Relaxed structures from a DFT study of these cases:
- an As dangling bond (backed by two Ga and one Al) with added H near the interface of Al2O3 on As-terminated GaAs(001)
- an As dangling bond (backed by two Ga and one Al) near the interface of Al2O3 on As-terminated GaAs(001)

They can include metastable forms and reference structures, such as a clean host or a free molecule. Learned potentials proposed many of the starting structures, and made any amorphous part.

A periodic cell (Al56As56Ga48H4O78, charge +1, net moment 1 μB), relaxed in HSE06:
242
Lattice="11.3358 0 0 0 11.3358 0 -0.0883 -0.3394 31.3893" pbc="T T T"
As 0.461 6.296 0.058
As 10.365 4.309 0.195
As 3.643 3.53 0.285
As 7.531 7.305 0.314
As 1.037 0.491 0.418
As 10.243 10.048 0.493
As 4.892 10.162 0.709
H 1.736 5.785 0.752
As 6.581 0.573 0.908
Ga 0.144 2.553 1.611
Ga 8.51 5.42 1.58
Ga 11.152 8.099 1.749
Ga 5.412 2.626 1.762
Ga 5.954 8.237 1.87
Ga 2.837 11.063 1.88
Ga 3.09 5.05 2.045
Ga 8.603 10.943 2.055
As 7.093 3.939 3.023
As 4.326 6.835 3.135
As 1.451 9.441 3.126
As 9.992 1.245 3.182
As 9.826 6.719 3.247
As 4.182 1.162 3.335
As 1.397 3.872 3.296
As 7.174 9.582 3.474
Ga 0.043 10.989 4.53
Ga 8.485 2.569 4.589
Ga 5.72 5.343 4.558
Ga 2.836 8.127 4.646
Ga 11.299 5.341 4.655
Ga 5.653 11.055 4.714
Ga 2.801 2.514 4.793
Ga 8.55 8.118 4.806
As 1.379 1.029 6.08
As 7.111 1.139 6.052
As 9.883 3.931 6.065
As 4.29 3.974 6.05
As 1.43 6.719 6.054
As 7.061 6.708 6.102
As 4.227 9.581 6.055
As 9.993 9.62 6.056
Ga 5.682 2.536 7.478
Ga 11.297 2.474 7.476
Ga 2.848 5.335 7.505
Ga 8.488 5.317 7.527
Ga 0.039 8.172 7.472
Ga 5.644 8.171 7.487
Ga 2.824 10.983 7.511
Ga 8.524 11.02 7.466
As 4.262 1.1 8.871
As 9.906 1.08 8.922
As 1.405 3.891 8.873
As 7.074 3.912 8.931
As 4.241 6.769 8.917
As 9.928 6.767 8.872
As 1.42 9.559 8.918
As 7.092 9.59 8.867
Ga 2.832 2.491 10.313
Ga 8.485 2.492 10.347
Ga -0.018 5.32 10.292
Ga 5.667 5.357 10.328
Ga 8.5 8.162 10.303
Ga -0.019 10.96 10.322
Ga 5.688 11.028 10.298
Ga 2.823 8.162 10.36
As 1.413 1.042 11.693
As 4.244 3.944 11.715
As 9.863 3.96 11.729
As 1.396 6.705 11.731
As 7.106 6.746 11.744
As 4.258 9.622 11.703
As 9.879 9.564 11.748
As 7.099 1.068 11.767
Ga 11.268 2.453 13.026
Ga 5.699 2.567 13.119
Ga 11.266 8.082 13.126
Ga 5.699 8.224 13.087
Ga 2.814 5.31 13.181
Ga 2.848 11.012 13.161
Ga 8.5 10.978 13.233
Ga 8.463 5.334 13.264
As 4.27 1.193 14.502
As 1.37 3.769 14.452
As 4.304 6.814 14.499
As 1.389 9.492 14.464
As 9.964 1.092 14.552
As 7.044 9.541 14.63
As 7.048 3.886 14.696
As 9.915 6.733 14.688
Ga 11.232 5.034 15.919
Ga 2.837 8.17 15.915
Ga 0.115 10.967 15.913
Ga 5.666 11.129 15.919
Ga 2.804 2.494 16.006
Ga 5.497 5.311 16.023
Ga 8.545 2.424 16.1
Ga 8.541 8.228 16.141
As 1.938 6.058 16.999
As 3.692 10.199 17.146
As 9.55 10.181 17.144
As 1.863 0.597 17.401
As 3.705 4.354 17.437
As 10.14 3.582 17.516
As 7.05 6.683 17.502
As 7.038 1.019 17.56
H 5.941 2.105 17.734
H 1.476 6.328 18.413
Al 8.694 5.199 18.577
Al 10.024 9.829 19.407
Al 4.224 10.24 19.493
O 9.725 6.103 19.683
Al 6.378 7.376 19.72
O 10.886 8.32 19.948
O 5.046 8.709 20.009
O 5.289 0.267 20.084
O 8.175 4.323 20.134
O 8.394 10.115 20.111
O 2.219 7.474 20.237
O 2.557 10.288 20.17
Al 7.258 0.114 20.256
O 2.711 1.972 20.258
Al 1.469 0.551 20.398
O 5.462 3.224 20.403
O 5.11 6.238 20.45
Al 1.175 9.057 20.391
O 0.048 10.636 20.415
O 8.249 1.584 20.549
Al 4.426 1.772 20.563
O 0.248 1.941 20.598
O 0.344 4.616 20.61
Al 3.926 7.533 20.702
Al 7.233 3.05 20.783
O 2.824 4.664 20.8
Al 1.534 5.892 20.779
O 7.727 7.731 20.787
Al 1.517 3.25 20.923
Al 9.874 4.745 20.904
Al 9.576 7.409 20.906
Al 4.575 4.672 21.108
Al 9.973 1.643 21.268
Al 7.858 9.231 21.838
O 9.684 3.252 22.044
O 9.588 8.888 22.134
O 7.186 10.908 22.095
O 9.729 6.042 22.156
O 1.049 9.038 22.166
O 1.763 0.603 22.274
O 4.38 1.687 22.335
O 3.755 7.707 22.436
Al 10.918 10.102 22.362
O 10.132 0.386 22.486
O 1.31 6.356 22.497
O 6.992 2.892 22.559
O 4.826 4.49 22.829
O 1.455 3.43 22.877
Al 3.389 0.387 23.019
Al 2.061 7.897 23.006
O 4.099 10.227 22.99
O 6.662 8.522 23.157
Al 4.921 8.803 23.264
Al 5.43 2.619 23.412
Al 8.548 3.046 23.378
Al 1.324 1.784 23.541
Al 7.484 0.217 23.721
Al 1.291 5.045 23.677
Al 9.518 5.922 23.875
O 8.616 1.537 24.203
O 11.169 10.296 24.179
O 5.989 0.931 24.337
O 8.465 4.498 24.32
O 8.746 7.38 24.446
Al 10.017 0.385 24.478
O 2.716 1.138 24.49
O 2.756 5.588 24.547
O 8.629 10.41 24.542
O -0.061 1.768 24.574
Al 4.593 5.048 24.553
O 11.082 5.357 24.636
O 2.038 8.443 24.673
Al 6.725 7.667 24.798
O 5.002 3.335 24.942
O 4.912 8.245 24.939
O 6.258 5.935 24.979
Al 9.109 8.885 25.313
Al 0.758 9.492 25.381
Al 7.463 4.877 25.77
Al 3.465 9.01 25.797
Al 5.585 0.379 25.968
O 4.227 10.605 25.963
Al 2.828 0.533 26.169
O 7.564 8.506 26.241
Al -0.053 1.96 26.33
Al 2.729 6.055 26.312
O 10.712 8.746 26.294
O 1.898 10.323 26.364
O 10.277 0.514 26.519
O 4.129 5.043 26.46
Al 10.812 5.132 26.464
O 8.939 5.571 26.559
Al 4.736 3.405 26.713
O 4.44 1.539 26.81
O 1.65 1.831 26.818
O 6.962 0.075 26.898
O 10.62 3.454 26.932
O 1.148 5.628 26.92
O 6.562 3.857 26.962
O 3.162 7.679 26.966
Al 7.702 8.384 27.96
Al 11.1 8.711 28.115
Al 10.297 0.308 28.289
Al 8.797 5.615 28.322
O 3.814 3.175 28.427
Al 1.652 2.319 28.55
O 10.533 5.517 28.497
O 7.428 6.721 28.495
Al 6.923 0.143 28.605
O 9.378 8.629 28.603
Al 4.446 1.415 28.7
Al 6.82 3.568 28.715
O 1.025 7.63 28.685
O 0.201 10.364 28.687
O 11.124 1.787 28.792
Al 1.036 5.744 28.829
Al 2.957 7.715 28.758
Al 10.54 3.561 28.901
O 8.524 3.973 28.912
O 5.134 -0.214 28.986
O 2.666 0.912 29.029
O 6.253 1.932 28.977
O 1.054 3.895 29.044
O 8.752 0.002 29.116
O 2.873 5.918 29.164
O 7.034 9.504 29.174
O 4.839 7.772 29.288
O 5.682 4.855 29.403
O 2.963 9.435 29.375
Al 3.917 4.509 29.626
Al 1.782 10.765 29.567
Al 6.105 6.565 29.744
Al 4.806 9.542 29.695
Al 8.707 9.7 29.965
H 6.845 0.466 30.845
